Mg2NH [I41/amd] was studied in r2SCAN, where its distance to the next valence band equals 0.08 eV.
Sr<sub>2</sub>CoPoO<sub>6</sub> [P2<sub>1</sub>/c, #14] was studied in HSE06, where its calculated band gap equals 1.15 eV.
BaCu<sub>5</sub>In [I-4m2, #119] was studied in r2SCAN, where its elastic constant (C11) equals 130 GPa, its elastic constant (C12) equals 52.5 GPa, its elastic constant (C13) equals 44.2 GPa, its elastic constant (C33) equals 126 GPa, its elastic constant (C44) equals 11.1 GPa and its elastic constant (C66) equals 12.0 GPa.
Within r2SCAN+rVV10 shifted to the HSE06 gap, CmSeBr [P2<sub>1</sub>/c, #14] is found to have a refractive index at long wavelengths of 2.36, an electronic permittivity of 5.58, a refractive index at 589 nm of 2.50, a birefringence at long wavelengths of 0.157, a birefringence at 589 nm of 0.205 and a Abbe number of 12.